Simulation summary

TaAgZn$_2$ in P4mm, with the lattice vectors of TaCuZn$_2$ | r2SCAN meta-GGA | resistivity ρ at 300 K: 8.3 μΩ·cm
TaNbCN in P-3m1 | DFT (PBEsol) | resistivity ρ at 300 K: 42.4 μΩ·cm
InLa$_2$Zn$_3$Al$_4$ in P-4m2 | DFT (PBEsol) | resistivity ρ at 300 K: 18.7 μΩ·cm
Mg7Sb in P-6m2 | DFT (PBEsol) | resistivity ρ at 300 K: 26.5 μΩ·cm
ZrNiZnAl in P-3m1 | r2SCAN meta-GGA | resistivity ρ at 300 K: 58.6 μΩ·cm
Ti3InB in Pm-3m | DFT (PBEsol) | resistivity ρ at 300 K: 59.0 μΩ·cm
Zn$_2$Pt$_5$Cu in I4/mmm, with the lattice vectors of Mg$_2$Pt$_5$Cu | DFT (PBEsol) | resistivity ρ at 300 K: 12.2 μΩ·cm
Nb$_4$InB$_2$P in P-6m2 | r2SCAN meta-GGA (remark: doubtful) | resistivity ρ at 300 K: 38.0 μΩ·cm